Simulation summary

Q: What does transition-state theory on HSE06-D3(BJ)//r2SCAN+rVV10 give for the reaction [C2H3O2]* + Ru(EtCp)2 → EtCp* + [C2H3O2]Ru(EtCp) (Ru(EtCp)2 = bis(ethylcyclopentadienyl)ruthenium) at a full inhibitor layer of acetic acid (bound by AcOH + OH* → C2H3O2* + H2O; 0.7 per nm²) on model SiOCH: methylated a-SiO2, 2.8 Si-CH3 nm⁻², 1.4 OH nm⁻² (10 Pa gas pressure, 1.45 nm² cell) (remark: not checked against measurements; a higher saddle may lie on the way; from a constrained structure, not a true saddle; one patch of a glass that a learned potential made; the slab may have a lower form; with estimated vibrations)?
A: The log10 of the first-order rate constant for reaction of the adsorbed species, in s⁻¹, at 250 °C is -18.0.

Q: What does transition-state theory on rev-vdW-DF2//r2SCAN+rVV10 give for the reaction [CHO2]* + Hf(NMe2)4 → NMe2* + [CHO2]Hf(NMe2)3 (Hf(NMe2)4 = tetrakis(dimethylamido)hafnium) at a full inhibitor layer of HCOOH (bound by HCOOH + NH2* → CHO2* + NH3; 4.3 per nm²), less one molecule per cell, on NH2/NH-terminated amorphous Si3N4 (4.3 NH2/nm², 4.3 NH/nm²) (10 Pa gas pressure, 1.16 nm² cell) (remark: not checked against measurements; an unconfirmed saddle; its edge-sharing tetrahedra may be unusually reactive; one patch of a glass that a learned potential made; the slab has a lower form; with estimated vibrations)?
A: The log10 of the first-order rate constant for reaction of the adsorbed species, in s⁻¹, at 250 °C is 2.4.

Task: estimate the transition-state theory on optB88-vdW//r2SCAN+rVV10 result for the reaction Mo(MeCp)(CO)2(NO) → Mo(MeCp)(CO)(NO)* + CO (Mo(MeCp)(CO)2(NO) = dicarbonyl(methylcyclopentadienyl)(nitrosyl)molybdenum) at a full inhibitor layer of acetic acid (bound by AcOH + OH* → C2H3O2* + H2O; 5.4 per nm²), less one molecule per cell, on a-Al2O3 slab with 7.2 surface OH per nm² (10 Pa gas pressure, 1.11 nm² cell) (remark: not checked against measurements; one patch of a glass that a learned potential made; the reference layer relaxed to a lower form; the slab has a lower form; with estimated vibrations).
Answer: log10 of the first-order rate constant for reaction of the adsorbed species, in s⁻¹, at 250 °C -17.9

Task: estimate the transition-state theory on rev-vdW-DF2//r2SCAN+rVV10 result for the reaction MoO2Cl2 → MoO2Cl* + Cl* at a full inhibitor layer of butylphosphonic acid (bound by BuPO3H2 + OH* → PC4H10O3* + H2O; 3.3 per nm²) on a-HfO2 slab with 6.7 surface OH per nm² (10 Pa gas pressure, 1.19 nm² cell) (remark: not checked against measurements; an unconfirmed saddle; one patch of a glass that a learned potential made; with estimated vibrations).
Answer: log10 of the first-order rate constant for reaction of the adsorbed species, in s⁻¹, at 400 °C 7.8